According to HSE06 with spin–orbit coupling, the interface of In0.5Ga0.5As with In0.5Al0.5As0.8125P0.1875, (001) orientation, at the in-plane lattice constant of InP has a band offset CBM(In0.5Al0.5As0.8125P0.1875) − CBM(In0.5Ga0.5As) of 0.572 eV, a band offset VBM(In0.5Ga0.5As) − VBM(In0.5Al0.5As0.8125P0.1875) of 0.318 eV, a theoretical bandgap of In0.5Ga0.5As of 0.652 eV and a theoretical bandgap of In0.5Al0.5As0.8125P0.1875 of 1.54 eV.

At the HSE06 with spin–orbit coupling level, the interface of In0.75Al0.25P0.9375Sb0.0625 with Cd0.375Mg0.625S0.875Te0.125, (110) orientation, at the in-plane lattice constant of InP0.9375Sb0.0625 (remark: this method failed a lab check: barrier for electrons) shows a band offset CBM(Cd0.375Mg0.625S0.875Te0.125) − CBM(In0.75Al0.25P0.9375Sb0.0625) of 0.142 eV.

At the a dielectric-dependent hybrid with spin–orbit coupling level, β-Al0.5Ga1.5O3/β-Al0.25In0.25Ga1.5O3 on β-Ga2O3(010) shows a band offset CBM(β-Al0.25In0.25Ga1.5O3) − CBM(β-Al0.5Ga1.5O3) of -0.469 eV, a theoretical bandgap of β-Al0.5Ga1.5O3 of 5.44 eV and a theoretical bandgap of β-Al0.25In0.25Ga1.5O3 of 5.02 eV.

At the HSE06 with spin–orbit coupling level, the interface of Ge0.875Sn0.125 with Si0.4375Ge0.5625, (001) orientation, at the in-plane lattice constant of Ge0.9Sn0.1 shows a band offset CBM(Si0.4375Ge0.5625) − CBM(Ge0.875Sn0.125) of -0.131 eV, a band offset VBM(Ge0.875Sn0.125) − VBM(Si0.4375Ge0.5625) of 0.286 eV, a theoretical bandgap of Ge0.875Sn0.125 of 0.280 eV and a theoretical bandgap of Si0.4375Ge0.5625 of 0.435 eV.

At the HSE06 with spin–orbit coupling level, the interface of In0.4375Ga0.5625P with Al0.25Ga0.75As, (001) orientation, at the in-plane lattice constant of GaAs shows a band offset CBM(Al0.25Ga0.75As) − CBM(In0.4375Ga0.5625P) of -0.00449 eV, a band offset VBM(In0.4375Ga0.5625P) − VBM(Al0.25Ga0.75As) of -0.327 eV, a theoretical bandgap of In0.4375Ga0.5625P of 1.95 eV and a theoretical bandgap of Al0.25Ga0.75As of 1.62 eV.

At the HSE06 with spin–orbit coupling level, the interface of Al0.1875Ga0.8125As0.8125Sb0.1875 with Al0.25Ga0.75As0.9375Sb0.0625, (001) orientation, at the in-plane lattice constant of GaAs shows a band offset CBM(Al0.25Ga0.75As0.9375Sb0.0625) − CBM(Al0.1875Ga0.8125As0.8125Sb0.1875) of -0.000413 eV, a band offset VBM(Al0.1875Ga0.8125As0.8125Sb0.1875) − VBM(Al0.25Ga0.75As0.9375Sb0.0625) of 0.221 eV, a theoretical bandgap of Al0.1875Ga0.8125As0.8125Sb0.1875 of 1.27 eV and a theoretical bandgap of Al0.25Ga0.75As0.9375Sb0.0625 of 1.49 eV.

According to a dielectric-dependent hybrid with spin–orbit coupling, the interface of K0.5Na0.5TaO3 with Ba0.5Sr0.5TiO3, (001) orientation, at the in-plane lattice constant of K0.5Ag0.5NbO3 (remark: this method failed a lab check: barrier for electrons) has a band offset CBM(Ba0.5Sr0.5TiO3) − CBM(K0.5Na0.5TaO3) of -0.206 eV.

At the HSE06 with spin–orbit coupling level, the interface of germanium with GaAs0.3125P0.625Sb0.0625, (110) orientation, at the in-plane lattice constant of Ge (remark: this method failed a lab check: barrier for electrons) shows a band offset CBM(GaAs0.3125P0.625Sb0.0625) − CBM(Ge) of 0.184 eV.

At the HSE06 with spin–orbit coupling level, GaAs0.8125P0.1875/Al0.1875Ga0.8125As on GaAs(001) shows a band offset CBM(Al0.1875Ga0.8125As) − CBM(GaAs0.8125P0.1875) of 0.0204 eV, a band offset VBM(GaAs0.8125P0.1875) − VBM(Al0.1875Ga0.8125As) of 0.0542 eV, a theoretical bandgap of GaAs0.8125P0.1875 of 1.46 eV and a theoretical bandgap of Al0.1875Ga0.8125As of 1.53 eV.

At the HSE06 with spin–orbit coupling level, the interface of aluminum antimonide with Hg0.0625Zn0.8125Mg0.125Te, (110) orientation, at the in-plane lattice constant of AlSb (remark: this method failed a lab check: barrier for electrons) shows a band offset CBM(Hg0.0625Zn0.8125Mg0.125Te) − CBM(AlSb) of -0.191 eV.

At the a dielectric-dependent hybrid with spin–orbit coupling level, the interface of β-Al0.5In0.25Ga1.25O3 with β-Al0.5Ga1.5O3, (−201) orientation, at the in-plane lattice constant of β-Al0.75Ga1.25O3 shows a band offset CBM(β-Al0.5Ga1.5O3) − CBM(β-Al0.5In0.25Ga1.25O3) of 0.100 eV, a theoretical bandgap of β-Al0.5In0.25Ga1.25O3 of 5.25 eV and a theoretical bandgap of β-Al0.5Ga1.5O3 of 5.61 eV.

According to HSE06 with spin–orbit coupling, GaAs/In0.1875Al0.375Ga0.4375As on GaAs(001) has a band offset CBM(In0.1875Al0.375Ga0.4375As) − CBM(GaAs) of 0.160 eV, a band offset VBM(GaAs) − VBM(In0.1875Al0.375Ga0.4375As) of 0.136 eV, a theoretical bandgap of GaAs of 1.30 eV and a theoretical bandgap of In0.1875Al0.375Ga0.4375As of 1.60 eV.

At the HSE06 with spin–orbit coupling level, the interface of gallium arsenide with Al0.75Ga0.25As0.5625P0.4375, (001) orientation, at the in-plane lattice constant of GaAs shows a band offset CBM(Al0.75Ga0.25As0.5625P0.4375) − CBM(GaAs) of 0.0151 eV, a band offset VBM(GaAs) − VBM(Al0.75Ga0.25As0.5625P0.4375) of 0.577 eV, a theoretical bandgap of GaAs of 1.30 eV and a theoretical bandgap of Al0.75Ga0.25As0.5625P0.4375 of 1.90 eV.

At the HSE06 with spin–orbit coupling level, the interface of InAs0.625P0.375 with In0.75Al0.25As, (001) orientation, at the in-plane lattice constant of InP shows a band offset CBM(In0.75Al0.25As) − CBM(InAs0.625P0.375) of 0.174 eV, a band offset VBM(InAs0.625P0.375) − VBM(In0.75Al0.25As) of 0.00758 eV, a theoretical bandgap of InAs0.625P0.375 of 0.697 eV and a theoretical bandgap of In0.75Al0.25As of 0.878 eV.

According to HSE06 with spin–orbit coupling, the interface of gallium antimonide with GaP0.375Sb0.625, (001) orientation, at the in-plane lattice constant of GaP0.1875Sb0.8125 has a band offset CBM(GaP0.375Sb0.625) − CBM(GaSb) of -0.202 eV, a band offset VBM(GaSb) − VBM(GaP0.375Sb0.625) of 0.286 eV, a theoretical bandgap of GaSb of 0.690 eV and a theoretical bandgap of GaP0.375Sb0.625 of 0.775 eV.

According to HSE06 with spin–orbit coupling, the interface of Al0.25Ga0.75As0.0625Sb0.9375 with gallium antimonide, (001) orientation, at the in-plane lattice constant of GaSb has a band offset CBM(GaSb) − CBM(Al0.25Ga0.75As0.0625Sb0.9375) of -0.102 eV, a band offset VBM(Al0.25Ga0.75As0.0625Sb0.9375) − VBM(GaSb) of -0.135 eV, a theoretical bandgap of Al0.25Ga0.75As0.0625Sb0.9375 of 0.827 eV and a theoretical bandgap of GaSb of 0.589 eV.